Within PBE0-D3(BJ)//ωB97X-D3(BJ), gaseous MoH3Cp is found to have a spin-state splitting (singlet minus triplet) of 14.0 kJ mol⁻¹. gaseous MoBr4 was studied in ωB97M-V//ωB97X-D3(BJ) (remark: the singlet is spin-contaminated, so the true gap may be twice this), where its spin-state splitting (singlet minus triplet) equals 33.7 kJ mol⁻¹. gaseous Ni(HCOO)Cp was studied in ωB97M-V//ωB97X-D3(BJ) (remark: the singlet is spin-contaminated, so the true gap may be twice this), where its spin-state splitting (singlet minus triplet) equals 29.6 kJ mol⁻¹. gaseous Mo(NH2O)(OH)Br2 was studied in PBE0-D3(BJ)//ωB97X-D3(BJ) (remark: the singlet is spin-contaminated, so the true gap may be twice this), where its spin-state splitting (singlet minus triplet) equals 34.7 kJ mol⁻¹. Within PW6B95-D3(BJ)//ωB97X-D3(BJ), gaseous W(HCOO)(OH)Cl2 (remark: the singlet is spin-contaminated, so the true gap may be twice this; strong spin-orbit coupling is left out) is found to have a spin-state splitting (singlet minus triplet) of 30.3 kJ mol⁻¹. Within PBE0-D3(BJ)//ωB97X-D3(BJ), gaseous Co(N(CH3)2)(CO)3 (remark: a ground state's spin is unsure) is found to have a spin-state splitting (singlet minus triplet) of 17.2 kJ mol⁻¹. Within PBE0-D3(BJ)//ωB97X-D3(BJ), gaseous PtClF5 (remark: the singlet is spin-contaminated, so the true gap may be twice this; strong spin-orbit coupling is left out) is found to have a spin-state splitting (singlet minus triplet) of 11.7 kJ mol⁻¹. gaseous Ni(tmeda)(CH3O)Cl (tmeda: tetramethylethylenediamine) was studied in ωB97M-V//ωB97X-D3(BJ), where its spin-state splitting (singlet minus triplet) equals 36.3 kJ mol⁻¹. Within PBE0-D3(BJ)//ωB97X-D3(BJ), gaseous Ir(EtCp) (remark: strong spin-orbit coupling is left out) is found to have a spin-state splitting (singlet minus triplet) of 24.8 kJ mol⁻¹. Within PBE0-D3(BJ)//ωB97X-D3(BJ), gaseous Mo(CH3O)(OH)F2 is found to have a spin-state splitting (singlet minus triplet) of 41.0 kJ mol⁻¹. gaseous IrO(acac) (acac: acetylacetonate) was studied in PBE0-D3(BJ)//ωB97X-D3(BJ) (remark: the singlet is spin-contaminated, so the true gap may be twice this; strong spin-orbit coupling is left out), where its spin-state splitting (singlet minus triplet) equals 6.2 kJ mol⁻¹. Within PW6B95-D3(BJ)//ωB97X-D3(BJ), gaseous Ni(NH2NH)(tmeda)Cl (tmeda: tetramethylethylenediamine) (remark: a ground state's spin is unsure) is found to have a spin-state splitting (singlet minus triplet) of 2.8 kJ mol⁻¹.